Calculated properties

LiInW2O8 (C2/c), Zn substituting for Li, 1 in 4
functional: r2SCAN
ΔE_sub: 2.62 eV

Pd2Si (P31m), As_{Si} (site 2 of 2), 1 in 9
functional: HSE06
ΔE_sub: 0.64 eV

TaNb3As2P2 (P1), Ti substituting for Nb (next to 2 As and 4 P), 1 in 9
functional: r2SCAN
ΔE_sub: -0.03 eV

ε-TiO, Pt_{Ti} (6-fold site), 1 in 18
functional: PBEsol
ΔE_sub: 6.51 eV

InGa2AlAs4 (P-42m), Mg substituting for In, 1 in 4
functional: LDA
remark: doubtful: it includes the strain energy of another functional's geometry
ΔE_sub: 0.05 eV

Pt2Te (C2/m), Pd_{Pt} (8-fold site), 1 in 24
functional: HSE06
ΔE_sub: -0.24 eV

stibnite Sb2S3 (Pnma), Hg_{Sb} (3-fold site), 1 in 16
functional: r2SCAN+D3(BJ)
ΔE_sub: 1.55 eV

LaPd6Si4 (P-6m2), Ga_{Si} (9-fold site), 1 in 12
functional: PBEsol
ΔE_sub: 0.12 eV

BaPdAuGe2 (Cmme), Sr substituting for Ba, 1 in 6
functional: vdW-DF3-opt2
remark: doubtful: it includes the strain energy of another functional's geometry
ΔE_sub: -0.03 eV

Ba2BiTaO6 (R-3), Na_{Ta}, 1 in 4
functional: PBEsol
ΔE_sub: 8.75 eV

Ga3Al3PSb5 (Pmm2), Sn_{Sb} (site 4 of 5), 1 in 10
functional: MACE-MPA-0 (machine-learned potential)
ΔE_sub: 0.68 eV

W3MoS5Te3 (P3m1), Sc substituting for W (site 1 of 3), 1 in 9
functional: rVV10
remark: doubtful
ΔE_sub: -1.06 eV

H4Pb2CuO4Cl2 (P4mm), S substituting for Cl (1-fold site), 1 in 4
functional: WC
remark: doubtful: it includes the strain energy of another functional's geometry
ΔE_sub: 2.53 eV

MoPt4 (C2/m), Ni_{Pt}, 1 in 24
functional: r2SCAN
ΔE_sub: 0.20 eV

YScPt2 (P21/m), Co substituting for Pt (10-fold site), 1 in 16
functional: MACE-MPA-0 (machine-learned potential)
ΔE_sub: 2.10 eV

AgBSe2, Al_{B} in a sheet, 1 in 8
functional: MACE-MPA-0 (machine-learned potential)
ΔE_sub: -1.48 eV

Cs3RbK2Bi2 (P3m1), Ba_{Rb}, 1 in 4
functional: PBEsol
ΔE_sub: -0.22 eV

SrCu2B2O6 (I4/mcm), Ba_{Sr}, 1 in 4
functional: PBEsol
remark: not the ground state
ΔE_sub: 0.12 eV

blue gold (AuIn2), Ge_{Au}, 1 in 8
functional: SOGGA
remark: doubtful: it includes the strain energy of another functional's geometry
ΔE_sub: 1.10 eV

cinnabar-type HgSe, Ge_{Hg}, 1 in 12
functional: rVV10
ΔE_sub: 0.17 eV

InSbO3 (R3m), Ge_{Sb}, 1 in 7
functional: r2SCAN+rVV10
ΔE_sub: 1.24 eV

ScGaAlN3 (P63mc), C_{N} (next to 3 Al and 1 Sc), 1 in 18
functional: GAM
remark: doubtful: it includes the strain energy of another functional's geometry
ΔE_sub: 3.75 eV

PtPd12In3 (P4/mmm), Hg_{In} (site 1 of 2), 1 in 6
functional: optB88-vdW
remark: doubtful: it includes the strain energy of another functional's geometry
ΔE_sub: 0.13 eV

TiMo5Al2 (P-4m2), Ge_{Al}, 1 in 8
functional: SevenNet-0 (machine-learned potential)
ΔE_sub: -0.33 eV

Cu3AsS4 (P-43m), Au substituting for As, 1 in 4
functional: PET-OMAD-S (machine-learned potential)
ΔE_sub: 0.86 eV

TaMoC2 (P3), Nb_{Ta} (site 1 of 3), 1 in 9
functional: r2SCAN
ΔE_sub: 0.09 eV

LuBi2O4At (P4/mmm), Pb_{Bi}, 1 in 8
functional: r2SCAN+rVV10
remark: doubtful: it includes the strain energy of another functional's geometry
ΔE_sub: 0.64 eV

La2Ni4GeSb3 (P-4m2), As_{Sb} (4-fold site), 1 in 12
functional: PET-MAD-S 1.6 (machine-learned potential)
ΔE_sub: -0.57 eV

Ir4Zn3Si (I4/mmm), Cu_{Zn} (14-fold site), 1 in 12
functional: PBEsol
ΔE_sub: 0.90 eV

Ca2TaPt3Ge4 (C222), Sb_{Ge} (site 3 of 3), 1 in 12
functional: PET-OMAD-S (machine-learned potential)
ΔE_sub: 0.31 eV

Si3C (P-6m2), O_{C}, 1 in 8
functional: HSE06
ΔE_sub: -1.54 eV

GaAl3N2Sb2 (Cmm2), S_{Sb}, 1 in 8
functional: PBEsol
ΔE_sub: -1.23 eV